Calculated properties

eta-AuSn4 (Ccce, no. 68), (010) facet, d_slab = 11.7 Å by r²SCAN+D3(BJ)+SOC → work function 4.11 eV
monoclinic Be2Zn3SSe4 (Cm, no. 8) by PET-MAD-S 1.6+D3(BJ) (machine-learned potential) → lowest optical phonon at the zone centre (negative if imaginary) 68.98 cm⁻¹
cubic Ba2SnBiO6 (Fm-3m, no. 225) by MACE-MPA-0 (machine-learned potential) → bulk modulus 113 GPa
ferroelectric LiTaO3 (R3c, no. 161), Rh substitutional on Li (Rh_Li), substituted fraction x = 1/8 by optB88-vdW → net spin moment of the cell 2.001 μB, largest spin moment on one atom 1.508 μB
tetragonal FeGaAl (I4mm, no. 107) by DFT (PBEsol) → bulk modulus 159 GPa
orthorhombic Y8O3N (C222, no. 21) by DFT (PBEsol) → volume 19.6 Å³ per atom
Cd2Si2AsP3 (C2) by DFT (PBEsol) → formation energy -0.18 eV per atom
LuZn2 (Imma) by DFT (PBEsol) → formation energy -0.37 eV per atom
Ba2CaAu (R3m), (11-20) surface, 6.7 Å film by SOGGA → work function 2.47 eV
rhombohedral V3Cr4 (R3m, no. 160) by r2SCAN meta-GGA → volume 12.0 Å³ per atom
hexagonal Ni2Si3 (P63/mmc, no. 194) by rMS-RPBEl → density of states within about 0.4 eV of the Fermi level 0.276 states/eV per atom
MgCu2SiS2Se2 (C2), P substituting for S, 1 in 8 by DFT-LDA → theoretical widest gap near the Fermi level 0.916 eV, theoretical gap between filled and empty levels 0.000 eV
tetragonal Sc5Pt4Ga (P4/mmm, no. 123), neutral Pt-on-Sc antisite defect (Pt_Sc) (next to 8 Pt and 6 Sc), 40-atom supercell by DFT (PBEsol) → density of states within about 0.4 eV of the Fermi level 0.562 states/eV per atom
rhombohedral Sb2Se2Te (R-3m, no. 166), S substitutional on Te (S_Te), substituted fraction x = 1/7 by r²SCAN+D4 → substitution energy -0.22 eV
hexagonal Mg2Ni3In (P63/mmc, no. 194) by DFT (PBEsol) → volume 14.8 Å³ per atom
monoclinic Ga6PAs5 (C2, no. 5), (100) facet, d_slab = 17.9 Å by PBEsol+D3(BJ) → ionization energy 4.97 eV
BaAg4As2 (P42/mnm), (001) surface, 8.6 Å film by DFT (PBEsol) → surface energy 0.77 J/m²
orthorhombic CuInHfSe4 (Imma, no. 74), Mn substitutional on Cu (Mn_Cu), substituted fraction x = 1/4 by WC (remark: doubtful: it includes the strain energy of another functional's geometry) → substitution energy -0.15 eV
monoclinic Cu2I3 (Cc, no. 9), (010) facet, d_slab = 6.1 Å by r²SCAN+SOC → work function 5.86 eV
HgPtCl6 (C2/m), sheet, 1 layer by DFT-LDA → electron affinity 5.57 eV
alpha-Sr2VO4, Cr substitutional on vanadium (Cr_V), substituted fraction x = 1/5 by r2SCAN meta-GGA → density of states within about 0.4 eV of the Fermi level 0.199 states/eV per atom, spin polarisation near the Fermi level 91.95 %, net spin moment of the cell 5.999 μB, largest spin moment on one atom 2.369 μB
Hf2Zr3C2N3 (R3m), B substituting for C (next to 3 Hf and 3 Zr), 1 in 8 by r²SCAN+SOC → density of states within about 0.4 eV of the Fermi level 0.220 states/eV per atom
tetragonal CuAl6 (I4/mmm, no. 139), Ag substitutional on Cu (Ag_Cu), substituted fraction x = 1/5 by DFT (PBEsol) → substitution energy 0.41 eV
orthorhombic Ag2CdSiS4 (Pmn21, no. 31), Ga substitutional on Cd (Ga_Cd), substituted fraction x = 1/4 by DFT-LDA (remark: doubtful: it includes the strain energy of another functional's geometry) → substitution energy 0.97 eV
cubic NbNi2Sn (Fm-3m, no. 225), In substitutional on Sn (In_Sn), substituted fraction x = 1/8 by WC → density of states within about 0.4 eV of the Fermi level 0.675 states/eV per atom
Bi2Ti4O11 (C2/m), In substituting for Ti (site 2 of 2), 1 in 8 by DFT (PBEsol) → substitution energy 6.78 eV
triclinic RaI2Br2 (P1, no. 1) by r2SCAN meta-GGA → density 5.135 g/cm³, mean distance to the nearest neighbour 3.013 Å, lattice constant a 5.565 Å, lattice constant b 8.689 Å, lattice constant c 9.048 Å, mean distance from I to its nearest neighbour 3.021 Å
orthorhombic MgZn3O4 (Cmcm, no. 63) by SevenNet-l3i5 (machine-learned potential) → formation energy -1.72 eV per atom
triclinic Y3Co2Sn3 (P-1, no. 2), Bi substitutional on Sn (Bi_Sn) (3-fold site), substituted fraction x = 1/12 by r2SCAN meta-GGA → substitution energy 0.57 eV
monoclinic FePd6Zn5 (C2/m, no. 12), (100) facet, d_slab = 19.6 Å by HSE06 hybrid DFT → theoretical band gap 0.00 eV
tetragonal Zr4AuGa (P4/mcc, no. 124), (101) facet, d_slab = 8.4 Å by r²SCAN+SOC → work function 3.65 eV
cubic Cs2ThCl6 (Fm-3m, no. 225), (111) facet, d_slab = 12.3 Å by DFT (PBEsol) → electron affinity 2.17 eV